{"compound": "RbIr4GaAl2Ge", "space_group": "P4/nmm", "system": "(001) surface", "method": "r2SCAN+rVV10", "workfunction [eV]": 1.95}